Calculated properties

PET-OMat-S (machine-learned potential) run on PbGe7 (Pmm2), +4.5% shear strain between [100] and [010] finished: strain-induced change in total energy = 3.718 meV per atom, tangential stress = 0.998 GPa
PET-OMat-S (machine-learned potential) run on NbSi2C3 (I-4m2), -2% uniaxial strain along [001] finished: strain-induced change in total energy = 3.319 meV per atom, uniaxial tensile stress (negative in compression) = -4.473 GPa
GGA-PBE run on TiZrHf₂O₈ (P-42m), uniaxial strain ε = +1.6% along [100] finished: strain-induced change in total energy = 2.160 meV per atom, uniaxial tensile stress (negative in compression) = 3.825 GPa
SevenNet-0 (machine-learned potential) run on IrCo5 (C2/m), +1% uniaxial strain along [100] finished: strain-induced change in total energy = 0.802 meV per atom, uniaxial tensile stress (negative in compression) = 2.190 GPa
Stillinger-Weber (force field) run on CdHgSSe (P3m1), +1.5% uniaxial strain along [11-20] finished: strain-induced change in total energy = 1.382 meV per atom, uniaxial tensile stress (negative in compression) = 1.116 GPa
DFT-LDA run on ReSnS₂Se₂ (P3m1), uniaxial strain ε = -3% along [11-20] (remark: doubtful: it includes the strain energy of another functional's geometry) finished: strain-induced change in total energy = 1.693 meV per atom
RPBE+D3 run on GeSi3O8 (Immm), +2.25% biaxial strain in the (001) plane, other dimensions held finished: strain-induced change in total energy = 18.42 meV per atom, avg. in-plane stress (+ = tension) = 15.86 GPa
PET-MAD-S 1.6 (machine-learned potential) run on Pt2Mo-type Ni₂Mo (Immm), (001) in-plane biaxial strain of +1% finished: strain-induced change in total energy = 3.145 meV per atom, avg. in-plane stress (+ = tension) = 4.171 GPa
GFN1-xTB (tight binding) run on GeSi3 (R3m), -1% biaxial strain in the (0001) plane finished: strain-induced change in total energy = 2.508 meV per atom, avg. in-plane stress (+ = tension) = -1.802 GPa
DFT-LDA run on kesterite CZGeSe, (100) in-plane biaxial strain of -3% finished: strain-induced change in total energy = 10.90 meV per atom, avg. in-plane stress (+ = tension) = -2.858 GPa
PBE+D3(BJ) run on ZrHf₂Se₆ (P-3m1), (0001) in-plane biaxial strain of -2% finished: strain-induced change in total energy = 8.668 meV per atom, avg. in-plane stress (+ = tension) = -2.735 GPa
rigid-ion Morse (force field) run on LiNbO3-type ZnGeO3 (R3c), -1% biaxial strain in the (0001) plane finished: strain-induced change in total energy = 2.893 meV per atom, avg. in-plane stress (+ = tension) = -4.964 GPa
MACE-MPA-0+D3(BJ) (machine-learned potential) run on bismuth selenide chloride (Pnma), shear strain of +1.12% between the [010] and [001] directions finished: strain-induced change in total energy = 0.150 meV per atom, tangential stress = 0.166 GPa
MACE-MPA-0 (machine-learned potential) run on Co2PtAl (Pmmm), -1.6% biaxial strain in the (100) plane finished: strain-induced change in total energy = 8.552 meV per atom, avg. in-plane stress (+ = tension) = -6.740 GPa
PET-MAD-S 1.6 (machine-learned potential) run on alpha-ditantalum carbide, (0001) in-plane biaxial strain of -2.4% finished: strain-induced change in total energy = 22.57 meV per atom, avg. in-plane stress (+ = tension) = -11.13 GPa
PET-MAD-S 1.6 (machine-learned potential) run on WHfC₂ (R-3m), (11-20) in-plane biaxial strain of +2.4% finished: strain-induced change in total energy = 19.44 meV per atom, avg. in-plane stress (+ = tension) = 11.13 GPa
Stillinger-Weber (force field) run on Cd2Hg2STe3 (Pm), +1.2% biaxial strain in the (100) plane finished: strain-induced change in total energy = 1.629 meV per atom, avg. in-plane stress (+ = tension) = 0.670 GPa
AM05 run on PbAuYMg (F-43m), (001) in-plane biaxial strain of -1% (remark: doubtful) finished: strain-induced change in total energy = 0.678 meV per atom
EAM (force field) run on C14 Fe₂Ti, (0001) in-plane biaxial strain of -0.8% finished: strain-induced change in total energy = 1.775 meV per atom, avg. in-plane stress (+ = tension) = -2.716 GPa
r²SCAN run on ordered Mg₀.₂Zn₀.₈S (R3m), (0001) in-plane biaxial strain of +3% finished: strain-induced change in total energy = 15.81 meV per atom, avg. in-plane stress (+ = tension) = 4.018 GPa
GGA-PBE run on InN (F-43m), +2% uniaxial strain along [111] finished: strain-induced change in total energy = 3.657 meV per atom, uniaxial tensile stress (negative in compression) = 3.929 GPa
MACE-MPA-0 (machine-learned potential) run on PtAgCuAl (Pmmm), -1% uniaxial strain along [010] finished: strain-induced change in total energy = 0.368 meV per atom, uniaxial tensile stress (negative in compression) = -0.785 GPa
PET-OMat-S+D3(BJ) (machine-learned potential) run on Sn3S5Se (P3m1), -2.25% biaxial strain in the (0001) plane, other dimensions held finished: strain-induced change in total energy = 11.91 meV per atom, avg. in-plane stress (+ = tension) = -3.877 GPa
GFN1-xTB (tight binding) run on ordered Ge₀.₈Si₀.₂ (Imma), (001) in-plane biaxial strain of +1.5% finished: strain-induced change in total energy = 3.571 meV per atom, avg. in-plane stress (+ = tension) = 1.562 GPa
MACE-MPA-0 (machine-learned potential) run on GaIn₃Cd₂O₈ (R-3m), +1.6% biaxial (0001) strain at constant perpendicular cell length finished: strain-induced change in total energy = 6.688 meV per atom, avg. in-plane stress (+ = tension) = 4.676 GPa
GGA-PBEsol run on ordered MgSe₀.₂₅Te₀.₇₅ (P-4m2), (100) in-plane biaxial strain of -0.75% finished: strain-induced change in total energy = 0.662 meV per atom, avg. in-plane stress (+ = tension) = -0.432 GPa
GGA-PBEsol run on SnCuAuAg (P3m1), (0001) in-plane biaxial strain of -3% (remark: doubtful) finished: strain-induced change in total energy = 12.77 meV per atom
SevenNet-l3i5 (machine-learned potential) run on Ga2PAs (Pm), +2.4% biaxial strain in the (010) plane, other dimensions held finished: strain-induced change in total energy = 11.88 meV per atom, avg. in-plane stress (+ = tension) = 3.422 GPa
PET-OMat-S (machine-learned potential) run on NiCo₃Si₄ (R3), (0001) in-plane biaxial strain of +1.5% finished: strain-induced change in total energy = 5.632 meV per atom, avg. in-plane stress (+ = tension) = 5.508 GPa
GFN1-xTB (tight binding) run on Si₂CGe (P-4m2), uniaxial strain ε = -1% along [110] finished: strain-induced change in total energy = 0.706 meV per atom, uniaxial tensile stress (negative in compression) = -1.285 GPa
DFT-LDA run on ScCu2InO4 (P-3m1), +2% biaxial strain in the (0001) plane, other dimensions held finished: strain-induced change in total energy = 8.330 meV per atom, avg. in-plane stress (+ = tension) = 5.387 GPa
GGA-PBE run on gallium(III) antimonide, (110) in-plane biaxial strain of +1.5% finished: strain-induced change in total energy = 3.741 meV per atom, avg. in-plane stress (+ = tension) = 1.410 GPa